Relaxed structures from a DFT study of an In dangling bond (backed by two P and one O) near the interface of HfO2 on In-terminated InP(001)

They can include metastable forms and reference structures, such as a clean host or a free molecule. Learned potentials proposed many of the starting structures, and made any amorphous part.

A reaction's end (H4Hf40In48NO91P40, net moment 1 μB), relaxed in HSE06:
224
Lattice="11.8136 0 0 0 11.8136 0 -0.8021 0.7051 27.9106" pbc="T T T"
O 1.445 1.491 0.245
In 9.075 5.668 0.192
In 11.73 8.859 0.248
In 5.075 9.215 0.226
In 8.3 11.342 0.211
In 11.571 3.173 0.47
In 2.769 0.131 1.211
H 9.447 1.01 1.357
P 7.166 4.483 1.526
P 1.335 4.804 1.607
P 10.061 7.528 1.646
P 3.944 7.487 1.666
P 4.376 1.899 1.894
P 6.738 10.316 1.903
P 1.077 10.339 2.026
P 10.227 1.872 2.185
In 5.633 6.036 2.998
In 2.641 3.317 3.201
In 11.577 6.055 3.172
In 8.485 8.942 3.168
In 5.621 0.213 3.386
In 8.457 3.231 3.359
In 2.654 8.885 3.382
In 11.528 0.121 3.47
P 7.04 7.457 4.646
P 1.27 1.694 4.723
P 4.19 4.685 4.681
P 10.044 4.666 4.735
P 9.942 10.419 4.722
P 7.103 1.663 4.829
P 1.128 7.481 4.806
P 4.097 10.495 4.773
In 2.643 0.178 6.249
In 11.514 3.12 6.172
In 5.573 3.168 6.204
In 2.687 6.065 6.224
In 8.531 6.078 6.213
In 5.614 8.98 6.167
In 11.467 9.008 6.218
In 8.573 11.943 6.243
P 10.069 1.612 7.678
P 4.118 1.683 7.68
P 1.167 4.6 7.654
P 7.061 4.601 7.706
P 10.004 7.542 7.689
P 4.128 7.56 7.702
P 7.094 10.443 7.668
P 1.132 10.507 7.683
In 8.562 3.089 9.124
In 2.621 3.15 9.145
In 11.506 6.075 9.137
In 5.614 11.972 9.065
In 5.582 6.076 9.196
In 2.609 9.025 9.158
In 8.567 8.999 9.192
In 11.502 11.952 9.219
P 4.129 10.54 10.543
P 7.084 1.583 10.572
P 1.16 1.693 10.631
P 10.037 4.577 10.577
P 1.124 7.558 10.648
P 4.027 4.648 10.661
P 7.097 7.523 10.658
P 10.08 10.402 10.702
In 5.54 3.072 11.949
In 5.593 9.071 12.011
In 2.682 12.027 12.011
In -0.249 3.237 12.115
In 8.58 5.992 12.106
In 8.544 11.888 12.056
In 2.519 6.113 12.211
In -0.329 8.892 12.306
P 10 1.674 13.409
P 6.992 4.498 13.426
P 4.11 7.697 13.519
P 1.315 10.526 13.496
P 4.162 1.639 13.567
P 7.041 10.471 13.566
P 9.983 7.317 13.738
P 0.962 4.758 13.758
In 2.841 3.425 14.733
In 11.354 11.853 14.673
In 8.319 2.883 14.836
In 5.619 6.116 14.771
In 8.407 8.877 14.998
In 5.777 12.107 15.042
In 2.991 9.386 15.059
O 10.185 10.177 15.157
O 3.99 5.067 15.586
In 10.994 6.006 15.79
O 7.205 1.499 15.917
O 9.469 4.307 15.878
O 7.067 7.148 15.886
O 4.478 10.642 15.995
H 2.17 8.893 16.484
O -0.409 7.938 16.729
O -0.213 11.837 16.728
O 2.517 3.067 16.782
Hf 10.719 9.869 17.039
O 0.939 5.654 17.122
O 8.61 9.052 17.14
Hf 3.104 5.1 17.413
O 5.067 1.154 17.613
O 6.989 3.611 17.727
Hf 8.919 4.077 17.785
O 6.816 11.242 17.792
O 9.092 2.037 17.899
O -0.085 2.845 17.926
O 10.246 5.747 17.903
O 2.998 7.094 17.857
Hf 7.167 7.4 17.868
Hf 4.839 10.854 17.939
Hf 7.092 1.517 18.168
Hf 3.402 2.02 18.235
Hf 0.98 7.558 18.211
O 5.784 8.809 18.221
O 4.39 3.872 18.338
O 0.617 9.555 18.299
O 9.765 11.126 18.318
Hf 10.916 1.094 18.356
O 2.939 11.788 18.399
O 5.479 6.332 18.452
Hf 0.055 4.558 18.795
O 7.843 5.596 18.927
Hf 8.108 10.18 19.021
O 2.031 4.822 19.185
Hf 4.24 7.703 19.426
O 8.49 7.974 19.375
Hf 5.976 4.549 19.467
O 3.992 9.795 19.537
O 9.916 4.16 19.607
O 0.447 11.903 19.577
Hf 1.875 10.455 19.659
O -0.214 6.848 19.849
O 6.294 2.573 19.871
O 2.136 8.198 19.932
O 7.728 12.266 19.907
Hf 9.507 6.326 19.989
O 3.09 2.463 20.148
O 10.405 1.515 20.488
O 4.121 5.534 20.572
O 6.787 9.803 20.602
O 9.493 10.11 20.594
O 5.016 12.122 20.704
O 0.303 4.06 20.78
Hf 2.308 4.303 21.142
Hf 10.935 11.473 21.197
O 0.543 9.903 21.311
Hf 6.783 1.384 21.438
O 4.826 7.98 21.378
Hf 10.24 3.299 21.485
O 6.486 5.018 21.499
Hf 4.993 10.234 21.473
O 2.838 11.108 21.475
O 9.316 5.238 21.727
Hf 0.989 7.794 21.704
Hf 3.421 1.271 21.767
O 8.247 2.766 22.041
Hf 8.191 9.913 22.112
O 2.016 2.693 22.309
O 1.842 5.982 22.346
Hf 4.982 6.124 22.361
O 8.152 7.994 22.508
O 5.038 2.113 22.562
O 6.693 11.368 22.605
O 0.414 12.267 22.56
O 9.663 11.268 22.785
O -0.463 7.758 22.931
O 2.275 8.76 22.962
Hf 7.859 4.654 23.147
O 3.935 4.527 23.229
Hf 1.609 10.69 23.206
O -0.598 3.39 23.278
O 4.61 10.184 23.445
O 2.701 0.743 23.72
Hf 0.775 2.033 23.842
O 6.494 6.068 23.875
O 4.012 6.828 24.151
O 8.078 9.884 24.212
O 9.055 6.01 24.306
O -0.095 10.077 24.281
O 6.622 3.273 24.366
Hf 2.192 5.692 24.415
Hf 4.711 2.995 24.453
O 9.003 3.511 24.547
Hf 8.021 7.799 24.491
O 1.946 3.646 24.692
O 10.846 0.975 24.776
O 0.155 5.969 24.802
O 5.982 8.5 24.773
Hf 3.696 8.838 24.787
Hf 6.269 10.846 24.753
Hf 9.871 10.887 24.754
Hf -0.128 8.105 24.9
O 5.181 0.851 24.964
O 2.368 10.391 25.078
O 8.044 12.182 25.096
Hf 10.404 4.767 25.175
O 1.937 7.634 25.281
O 9.788 8.614 25.402
Hf 7.941 2.216 25.651
Hf 5.469 6.56 25.718
Hf 3.345 12.09 25.734
O 1.359 1.329 25.824
O 5.067 4.61 26.044
O 4.648 10.398 26.093
O 3.686 2.41 26.342
O -0.205 3.457 26.251
O 7.295 6.963 26.415
O 2.298 5.259 26.641
Hf -0.621 1.224 26.683
Hf 1.831 3.302 26.668
O 4.152 7.788 26.671
H 8.176 9.978 26.671
N 7.231 10.333 26.774
O 10.481 11.135 26.826
O 9.467 2.142 27.011
O 9.685 5.191 27.097
O 0.224 8.255 27.07
O 6.674 2.113 27.245
H 6.759 9.566 27.239
In 1.989 7.158 27.495
O 3.043 11.602 27.716
In 5.163 3.418 27.825
